LDA run on Sn3Ge5Se8 (P1) (remark: doubtful: it includes the strain energy of another functional's geometry) finished: relative energy taking the Cm atomic ordering with 75% unlike-species pairs as zero = 0.872 meV per atom